Computed values

PbInAsSe in R3m, no. 160, in the unit cell of CdInAsSe by LAK -> calculated bandgap energy 0.00 eV
AgCu2GaS4 in Pmn21, -3% uniaxial strain along [001] by DFT (r2SCAN) (remark: doubtful: two programs disagree under PBEsol) -> shortest Ga–neighbor distance in the first coordination shell 2.276 Å, longest Ga–X distance (X = first-shell neighbor) 2.299 Å